With r²SCAN, we obtain for CrMnOsAl (F-43m) a B$_0$ of 149 GPa.

With r²SCAN+rVV10, we obtain for B2 Cl1 Dy1 O4 (P-1, triclinic) a B$_0$ of 79 GPa.

With r²SCAN, we obtain for cubic InAgAc$_2$ (Fm$\bar{3}$m) a B$_0$ of 45 GPa.

Calculations on rock-salt BaSe (Fm-3m) with r²SCAN+rVV10 yield a B$_0$ of 41 GPa. Experiment gives BaSe (Fm-3m) a bulk modulus of 36 GPa (NaCl type, mean cation polyhedral modulus, equals crystal's by symmetry).